PBE run on ordered Sn0.5Si0.5O2 (C2), (100) slab, 10.0 Å thick film finished: mean NN distance = 1.740 Å, separation of the film's two opposite outermost atomic planes = 9.193 Å, minimum distance between any two atoms = 1.590 Å
PBE run on ordered In0.25Al0.75 (P6_3/mmc), (0001) slab, 5.1 Å thick film finished: work function φ = 4.02 eV
PBEsol run on c-Si, (111) slab, H-terminated 12.6 Å slab finished: theoretical E_g (direct) = 1.656 eV; vs experiment: bulk Si (Fd-3m): smallest direct gap = 3.5 eV (approximate value)
PBEsol run on C54-TiSi2 finished: electronic density of states near the Fermi level (within about 0.2 eV) = 0.375 states/eV per atom
PBEsol run on CrPAs (C2/m) finished: E_form = -0.40 eV per atom
LDA run on InBP2, slab model of the (11-20) surface, around 7 Å in thickness, indices relative to the ordered structure's axes finished: IP = 5.07 eV
PBEsol run on Ta2Si (I4/mcm) finished: electronic density of states near the Fermi level (within about 0.2 eV) = 0.557 states/eV per atom
PBE+D3 run on InAl3N3P (Cm), neutral In-on-Al antisite (site 1 of 3), 24-atom cell finished: electronic density of states near the Fermi level (within about 0.4 eV) = 0.121 states/eV per atom